Calculated properties

* C12H20Cl2N2OPt (P-1): r2SCAN with spin–orbit coupling valence-band spin-splitting energy 0.00 meV, spin-splitting coefficient αVB 0.00 eV Å, conduction-band spin splitting Δc 0.00 meV, CB spin-splitting coefficient α 0.00 eV Å
* C48H26S2 (C2): r2SCAN with spin–orbit coupling valence-band spin-splitting energy 0.00 meV, conduction-band spin splitting Δc 0.00 meV
* ZnIn2Te2S2 (P1): r2SCAN with spin–orbit coupling valence-band spin-splitting energy 24 meV, spin-splitting coefficient αVB 0.53 eV Å, conduction-band spin splitting Δc 12 meV, CB spin-splitting coefficient α 0.60 eV Å
* C13H18N4O3 (C2/c): r2SCAN with spin–orbit coupling valence-band spin-splitting energy 0.00 meV, spin-splitting coefficient αVB 0.00 eV Å, conduction-band spin splitting Δc 0.00 meV, CB spin-splitting coefficient α 0.00 eV Å
* Cs2KAu3Bi2 intermetallic (R-3m): r2SCAN with spin–orbit coupling valence-band spin-splitting energy 0.00 meV, spin-splitting coefficient αVB 0.00 eV Å, conduction-band spin splitting Δc 0.00 meV, CB spin-splitting coefficient α 0.00 eV Å
* SrI2·6H2O (P321): r2SCAN with spin–orbit coupling valence-band spin-splitting energy 5 meV, conduction-band spin splitting Δc 0.00 meV
* NaAlH2 (sodium aluminum hydride) (Pm): r2SCAN with spin–orbit coupling valence-band spin-splitting energy 0.00 meV, conduction-band spin splitting Δc 0.00 meV
* 39H-SiC (P3m1): r2SCAN with spin–orbit coupling valence-band spin-splitting energy 0.00 meV, conduction-band spin splitting Δc 0.00 meV
* RbKZn2Sb2 (rubidium potassium zinc antimonide) (P-3m1): r2SCAN with spin–orbit coupling valence-band spin-splitting energy 0.00 meV, spin-splitting coefficient αVB 0.00 eV Å, conduction-band spin splitting Δc 0.00 meV, CB spin-splitting coefficient α 0.00 eV Å
* O4 P1 Sr1 Tl1 (P21/m): r2SCAN with spin–orbit coupling valence-band spin-splitting energy 0.00 meV, spin-splitting coefficient αVB 0.00 eV Å, conduction-band spin splitting Δc 0.00 meV, CB spin-splitting coefficient α 0.00 eV Å
* BaO (barium oxide) (P63/mmc): r2SCAN with spin–orbit coupling valence-band spin-splitting energy 0.00 meV, spin-splitting coefficient αVB 0.00 eV Å, conduction-band spin splitting Δc 0.00 meV, CB spin-splitting coefficient α 0.00 eV Å
* Rb2LiCdBr5 (Cmc21): r2SCAN with spin–orbit coupling valence-band spin-splitting energy 0.00 meV, conduction-band spin splitting Δc 0.00 meV
* Ge2 Hg3 K2 Se8 (Aea2): r2SCAN with spin–orbit coupling valence-band spin-splitting energy 0.00 meV, spin-splitting coefficient αVB 0.26 eV Å, conduction-band spin splitting Δc 0.00 meV, CB spin-splitting coefficient α 0.11 eV Å
* Cd1 S4 Si1 Tl2 (I-42m): r2SCAN with spin–orbit coupling valence-band spin-splitting energy 0.00 meV, conduction-band spin splitting Δc 5 meV, CB spin-splitting coefficient α 0.16 eV Å
* K2NaLuP2 (potassium sodium lutetium phosphide) (Ibam): r2SCAN with spin–orbit coupling valence-band spin-splitting energy 0.00 meV, spin-splitting coefficient αVB 0.00 eV Å, conduction-band spin splitting Δc 0.00 meV, CB spin-splitting coefficient α 0.00 eV Å
* Ba3 I2 O5 Sc2 (I4/mmm): r2SCAN with spin–orbit coupling valence-band spin-splitting energy 0.00 meV, spin-splitting coefficient αVB 0.00 eV Å, conduction-band spin splitting Δc 0.00 meV, CB spin-splitting coefficient α 0.00 eV Å
* Sr8AuSb5 (I-4): r2SCAN with spin–orbit coupling valence-band spin-splitting energy 0.00 meV, spin-splitting coefficient αVB 0.07 eV Å, conduction-band spin splitting Δc 300 meV
* K2ZrF6 (potassium zirconium fluoride) (C2/c): r2SCAN with spin–orbit coupling valence-band spin-splitting energy 0.00 meV, spin-splitting coefficient αVB 0.00 eV Å, conduction-band spin splitting Δc 0.00 meV, CB spin-splitting coefficient α 0.00 eV Å
* Cs3NaW2O8 (cesium sodium tungsten oxide) (P-3m1): r2SCAN with spin–orbit coupling valence-band spin-splitting energy 0.00 meV, spin-splitting coefficient αVB 0.00 eV Å, conduction-band spin splitting Δc 0.00 meV, CB spin-splitting coefficient α 0.00 eV Å
* Br1 Cl5 Cs2 Pb2 (Amm2): r2SCAN with spin–orbit coupling valence-band spin-splitting energy 0.00 meV, spin-splitting coefficient αVB 0.08 eV Å, conduction-band spin splitting Δc 23 meV, CB spin-splitting coefficient α 0.51 eV Å
* C3H5N3O8 (Cmc21): r2SCAN with spin–orbit coupling valence-band spin-splitting energy 1 meV, conduction-band spin splitting Δc 0.00 meV
* Mg9Si5 (magnesium silicide) (R-3): r2SCAN with spin–orbit coupling valence-band spin-splitting energy 0.00 meV, spin-splitting coefficient αVB 0.00 eV Å, conduction-band spin splitting Δc 0.00 meV, CB spin-splitting coefficient α 0.00 eV Å
* Na2Nb2SeS3 (P3m1): r2SCAN with spin–orbit coupling valence-band spin-splitting energy 0.00 meV, conduction-band spin splitting Δc 10 meV
* As2 F9 Tl3 (P-3m1): r2SCAN with spin–orbit coupling valence-band spin-splitting energy 0.00 meV, spin-splitting coefficient αVB 0.00 eV Å, conduction-band spin splitting Δc 0.00 meV, CB spin-splitting coefficient α 0.00 eV Å
* F2 H3 K3 O8 S2 (C2): r2SCAN with spin–orbit coupling valence-band spin-splitting energy 2 meV, conduction-band spin splitting Δc 0.00 meV
* Na3LiHf2O6 (C2/m): r2SCAN with spin–orbit coupling valence-band spin-splitting energy 0.00 meV, spin-splitting coefficient αVB 0.00 eV Å, conduction-band spin splitting Δc 0.00 meV, CB spin-splitting coefficient α 0.00 eV Å
* Ag4InF7 (silver indium fluoride) (P-1): r2SCAN with spin–orbit coupling valence-band spin-splitting energy 0.00 meV, spin-splitting coefficient αVB 0.00 eV Å, conduction-band spin splitting Δc 0.00 meV, CB spin-splitting coefficient α 0.00 eV Å
* KBr2F (P4/mmm): r2SCAN with spin–orbit coupling valence-band spin-splitting energy 0.00 meV, spin-splitting coefficient αVB 0.00 eV Å, conduction-band spin splitting Δc 0.00 meV, CB spin-splitting coefficient α 0.00 eV Å
* C19H14N4OS (P-1): r2SCAN with spin–orbit coupling valence-band spin-splitting energy 0.00 meV, spin-splitting coefficient αVB 0.00 eV Å, conduction-band spin splitting Δc 0.00 meV, CB spin-splitting coefficient α 0.00 eV Å
* C15H9N (Fdd2): r2SCAN with spin–orbit coupling valence-band spin-splitting energy 0.00 meV, conduction-band spin splitting Δc 0.00 meV
* Ba1 Hg1 S4 Si1 (Ama2): r2SCAN with spin–orbit coupling valence-band spin-splitting energy 0.00 meV, conduction-band spin splitting Δc 0.00 meV, CB spin-splitting coefficient α 0.09 eV Å
* Na3 O6 Sb1 Sr2 (C2/m): r2SCAN with spin–orbit coupling valence-band spin-splitting energy 0.00 meV, spin-splitting coefficient αVB 0.00 eV Å, conduction-band spin splitting Δc 0.00 meV, CB spin-splitting coefficient α 0.00 eV Å